When a nearest-neighbor B_Ga–Sn_Ga pair in AsGa (charge +1, atom: B with 4 As at 2.16 to 2.17 Å, part of the defect) is calculated with r²SCAN ΔSCF (remark: such values missed their lab check, which had only other elements; one k-point can split like atoms by about 0.3 eV), the B 1s BE shift referenced to the boron-on-gallium defect with charge 0 is 0.26 eV, the initial-state contribution to the B 1s core-level shift relative to substitutional B on the Ga site in charge state 0 is 0.26 eV and the final-state contribution to the B 1s core-level shift relative to B on the Ga site in charge state 0 is 0.00 eV.

When a Ga atom (bonded to 5 O; 3.72 Å from the defect) at an O vacancy (charge +2; the missing O was bonded to 2 Ga; nearest metals Ga at 2.5 Å, Ga at 2.9 Å, Ga at 3.2 Å, Ga at 3.4 Å and Ga at 3.6 Å) in amorphous Ga2O3 is calculated with DFT (r2SCAN) (remark: such values missed their lab check; a learned potential made the glass; includes a lasting rearrangement of the glass; the sign means little, as η is near 1), the ⁷¹Ga QCC (C_Q) is -19.1 MHz and the η (EFG) is 0.92.

We ran DFT (r2SCAN) on Si on Hf's site next to interstitial Cu in monoclinic HfO2 in P21/c (charge 0, C1 symmetry, atom: the defect's Si, with 3 O and 1 Cu as neighbours) and found that its single-atom spring constant k_max along the stiffest direction with all other atoms clamped is 42.6 eV/Å², its on-site force constant along the intermediate principal axis (all other atoms fixed) is 32.3 eV/Å² and its on-site force constant along the softest direction (all other atoms fixed) is 28.7 eV/Å².

When an ordered monolayer of the thiol C6H6S (R-SH → RS* + H*, R = phenyl, H* on a surface anion) on bare (10-10) surface of AlN (3.24 molecules per nm², 1 per cell) is calculated with r²SCAN+rVV10 on rev-vdW-DF2 geometries (remark: this kind of calculation missed its lab check; such changes were mostly too negative), the ΔΦ (vacuum level shift, no band bending) is -0.42 eV.

When the reaction O-GaMe2* + MeNH2 → O-GaMe(NHMe)* + CH4 (co-reactant's ligand exchange; following O-H* + GaMe3 → O-GaMe2* + CH4; the grafted Ga is bonded to one O and one OH of the surface) on α-cristobalite SiO2(101) with a single-silanol density of 4.9 nm⁻² (1.63 nm² cell) is calculated with rev-vdW-DF2//r²SCAN+rVV10 (remark: not checked against measurements; includes a rearrangement of the surface), the initial-state adsorption energy ΔE_ads (negative if energetically favourable) is -1.14 eV.

We ran PBEsol on r²SCAN geometries on vacancy-mediated migration of iron in CoSi2 in Fm-3m, cubic (on Co's site, paired with a vacancy of Co) (remark: the same calculation in r2SCAN missed its lab check; an upper bound; a lower path may be missing) and found that its activation energy for diffusion with a frozen-in vacancy concentration is 2.34 eV.

When a nearest-neighbor Mg_Si–V_C pair in 4H-CSi (4H polytype, charge 0, Cs symmetry, local vibrational mode: the highest of 3, mostly of atoms other than the defect's Mg, in a phonon gap) is calculated with DFT (r2SCAN), the fractional contribution to the mode kinetic energy from a C neighbour 2.10 Å away from the Mg of the defect is 0.46, the KE(defect Mg)/KE(mode) is 0.04, the mode kinetic energy fraction on the larger contributor of 2 nearby C atoms is 0.04, the fractional contribution to the mode kinetic energy from a C neighbour 2.08 Å away from the Mg of the defect is 0.03 and the squared amplitude of the normalized mass-weighted eigenvector on a nearby C atom (smaller value of 2 such atoms) is 0.03.

When Pt(CH2CHCH2)2(ads) → Pt(CH2CHCH2)(CH2CHCH)(ads) + H(ads) on Si-terminated PtSi(011), axes b < a < c, at an I precoverage of 5.7 nm⁻² (1.58 nm² cell) is calculated with harmonic transition-state theory on r²SCAN+rVV10//rev-vdW-DF2 (remark: the same calculation in rev-vdW-DF2 missed its lab check on clean surfaces' barriers; only an estimate, as no saddle converged; may be too fast, as any rise to the separated fragments isn't counted), the log10 of the reactive uptake coefficient at 300 °C, excluding site blocking by the layer is -7.4.

When a Si atom (bonded to 3 O at 1.60 to 1.66 Å and 1 Si at 2.38 Å; 1.4 Å from the defect's centre; 1.4 Å into the amorphous SiO2 from the interface) at an O vacancy (charge 0; 1.9 Å into the amorphous SiO2 from the interface) in a stack of amorphous SiO2 with a monoclinic HfO2(001) overlayer is calculated with HSE06 ΔSCF (remark: atoms' shifts narrowly missed their lab check; one small model of the interface; the frozen core made Si's shifts 12% too large in test molecules), the Si 2p chemical shift from the average binding energy in the bulk-like region of the amorphous SiO2 in the absence of the defect is -1.05 eV.

When Br on O's site in bixbyite In2O3 in Ia-3 (charge +2, spin 1/2, about C1 symmetry, nucleus: In with 4 O at 2.05 to 2.13 Å and 1 Br at 2.48 Å, 2.54 Å from the atom with the most spin) is calculated with r²SCAN on HSE06 geometries (remark: the isotropic part lacks core polarization), the isotropic hyperfine coupling constant a_iso for ¹¹⁵In is -9.50 MHz and the axial component of the ¹¹⁵In hyperfine tensor, (A∥ − a_iso)/2 is -1.72 MHz.

We ran hybrid DFT (HSE06) on a nearest-neighbor Ga_Hf–H_i pair in HfO4Zr in Pc, monoclinic (polar orthorhombic phase, Hf and Zr in alternate (001) planes, charge -1, spin 1/2, about C1 symmetry, nucleus: O with 1 Ga at 1.99 Å, 2 Zr at 2.17 to 2.21 Å and 1 Hf at 2.23 Å, 1.99 Å from the atom with the most spin) (remark: this charge is never the stable one) and found that its smallest-magnitude principal value of the ¹⁷O hyperfine tensor is -61.7 MHz, its ¹⁷O principal hyperfine coupling constant (middle by magnitude) is -61.8 MHz, its ¹⁷O HFC principal value A_ii (greatest in magnitude) is -87.8 MHz and its core correction A_1c to the ¹⁷O Fermi-contact hyperfine coupling is 6.20 MHz.

We ran DFT (r2SCAN) on brittle cleavage parallel to the (110) crystallographic plane of Au in Fm-3m, cubic (cut between atomic planes 1.46 Å apart) and found that its unrelaxed E_sep (opening δ = 0.15 Å) is 0.063 J m-2, its unrelaxed E_sep (opening δ = 0.3 Å) is 0.210 J m-2, its unrelaxed E_sep (opening δ = 0.45 Å) is 0.398 J m-2, its unrelaxed E_sep (opening δ = 0.6 Å) is 0.602 J m-2, its unrelaxed E_sep (opening δ = 0.8 Å) is 0.873 J m-2 and its unrelaxed E_sep (opening δ = 1.05 Å) is 1.186 J m-2.